Task: estimate the DFT-r2SCAN result for an Rb atom inserted into amorphous Si3N4 (charge +1, Fermi level at the gap centre, ⟨lowest-energy site⟩ averaged over the simulation cells) (remark: not checked against measurements; a learned potential made the glass; the guest binds to a flaw of the glass in some cells; the glass settled further in some cells).
Answer: solution energy with bulk rubidium as the reference state -0.07 eV and solution energy relative to a free Rb atom -0.81 eV

Q: What does r2SCAN+rVV10 give for P42/nmc HfO2 containing 3.12 cation% La, 3.12 cation% Sc and compensating vacancies on 1.56% of O sites (fully relaxed Hf30LaScO63 supercell, one special quasi-random structure) (remark: the tetragonal cell is distorted, and is tetragonal only on average)?
A: The ⟨Z*⟩ of La is 4.21 e, the ⟨Z*⟩ of Hf is 5.21 e, the ⟨Z*⟩ of Sc is 4.08 e and the ⟨Z*⟩ of O is -2.61 e.

Q: What does DFT-r2SCAN give for molybdenum impurity at the CSL Σ5 (310)[001] symmetric tilt boundary in fcc iridium (most open Ir substitutional site, solute coverage 1/0.94 nm⁻²) (remark: this method missed its lab check)?
A: The ΔE_seg (bulk Ir substitutional reference, negative = exothermic segregation) is 0.21 eV.

Q: What does r2SCAN-D4/SMD//B3LYP-D4 give for HF-induced Si–O scission of Si(NH2)3-OSiH3 (SiON cluster model) in water (3 added explicit waters, c(etchant) = 1 mol/L, along the associative path) (remark: this method missed its lab check; probably overstates the barrier, as another protonated group would leave first)?
A: The largest free energy barrier at 25 °C measured from the reactants or any preceding on- or off-pathway minimum is 75.6 kJ mol⁻¹ and the log10 of the Eyring rate constant per bond (s⁻¹) at 25 °C and 1 M etchant is -0.5.

Q: What does DFT (LDA) give for SrHfO3 (perovskite, 8 f.u. cell, 6 Ca in place of Sr) (one special quasirandom structure, stress-free) (remark: not checked against measurements)?
A: The formation energy relative to 0.25 perovskite SrHfO3 + 0.75 perovskite CaHfO3 is 37.9 meV per formula unit.

Task: estimate the HSE06 on r2SCAN geometries result for a Zn atom (neighbours O at 1.88, 1.99 and 2.05 Å; H at 1.66 Å; nearest metal In at 3.01 Å; 1.66 Å from the defect) at an O vacancy holding one H (charge +1; as H on metal; the missing O was bonded to 3 In and 1 Zn; nearest metals Zn at 1.8 Å, In at 2.1 Å, In at 2.4 Å, In at 2.5 Å and Ga at 3.6 Å) in amorphous form of InGaZnO4 (remark: such values missed their lab check; a learned potential made the glass).
Answer: C_Q(⁶⁷Zn) -21.6 MHz and quadrupolar asymmetry 0.73

Task: estimate the r2SCAN ΔSCF on r2SCAN+rVV10 geometries result for a C atom (bonded to 3 H and C) of gaseous 1-methylcyclopentadiene (MeCpH) (one molecule in free space).
Answer: carbon 1s ionisation energy referred to the vacuum level and calibrated against one measured line 290.71 eV, ΔEB(C 1s) relative to C bound to 4 H in CH4(g) -0.13 eV, initial-state contribution to the C 1s core-level shift relative to C bonded to 4 H in gas-phase CH4 0.50 eV and final-state contribution to the C 1s core-level shift relative to C bonded to 4 H in gas-phase CH4 -0.63 eV

Task: estimate the transition-state theory on ωB97M-V//r2SCAN+rVV10 result for the reaction O-H* + MoO2Cl2 → O-MoOCl2(OH)* on amorphous Ta2O5 with 4.7 OH/nm² (A = 1.27 nm², P = 10 Pa) (remark: r2SCAN+rVV10 missed its lab check on sticking probabilities; a lower path may exist; a proton moves first, over the path's highest saddle; includes a surface proton's move; one patch of a glass that a learned potential made; other bonds change too; the product can fall back, so it assumes a further step that takes 1 s; the slab has a lower form).
Answer: log10 of the net rate per site in s⁻¹ at 150 °C, for this reaction in the absence of competing ones 1.5, log10 of the net rate per site in s⁻¹ at 250 °C, for this reaction in the absence of competing ones 1.2, log10 of the net rate per site in s⁻¹ at 350 °C, for this reaction in the absence of competing ones -0.8 and log10 of the net rate per site in s⁻¹ at 450 °C, for this reaction in the absence of competing ones -2.6

Q: What does r2SCAN on r2SCAN+rVV10 geometries give for a C atom (in C3H7Cl2Si; bonded to 2 H and 2 C) of reacted Si(nPr)Cl3 (split into C3H7Cl2Si (on Ti) and Cl (on Ti)) on clean TiN(100) surface (adsorbed at an areal density of 0.86/nm²) (remark: other products may be lower)?
A: The ground-state partial charge on C from Bader analysis is 0.00 e.

Task: estimate the r2SCAN ΔSCF on r2SCAN+rVV10 geometries result for a Cl atom (bonded to 2 In of the surface) of reacted SiMe3Cl (split into C3H9Si (on O) and Cl (on In)) on bixbyite In2O3 exposing an adsorbate-free (111) plane (adsorbed at an areal density of 0.56/nm²) (remark: its lab check passed, but had no case like this; other products may be lower).
Answer: Cl 2p3/2 XPS binding energy referred to the vacuum level of the surface before adsorption and calibrated to a single measured peak 203.52 eV

Q: What does r2SCAN+rVV10 give for SiCl4 adsorbed on amorphous SiO2 with 4.1 OH/nm² (simulation cell cross-section 1.45 nm²) (remark: not checked against measurements; one patch of a glass that a learned potential made; the reference surface relaxed to a lower form; the slab has a lower form)?
A: The molecular adsorption energy, E(surface + molecule) − E(surface) − E(molecule) is -0.59 eV.

Task: estimate the CCSD(T)//ωB97X-D3(BJ) result for gaseous PO2Cl (name: chlorodioxophosphorus) (remark: not checked against measurements).
Answer: VIE 12.44 eV, adiabatic ionization energy 12.15 eV, vertical electron affinity 0.58 eV, adiabatic electron affinity (EA_a) 2.09 eV and anion VDE 3.37 eV